compound; system; theory; remark; harmonic wavenumber [cm⁻¹]
α-cristobalite SiO2(101) with 4.9 single silanols per nm²; "loss peak (mostly the O-H stretch of OH bonded to Hf; the higher in wavenumber of 2 such) in the infrared difference spectrum (after less before, reacting groups only, field normal to the surface, 20 cm-1 line width) of the step Hf-O-H* + GaMe3 → Hf-O-GaMe2* + CH4 (earlier: HfCl4 binds at O-H and loses Cl as HCl, then H2O replaces the grafted group's Cl with OH, releasing HCl (three times)), 1.6 nm² cell"; r²SCAN+rVV10; "such values missed their lab check in r2SCAN+rVV10; the product may have lower forms"; 3928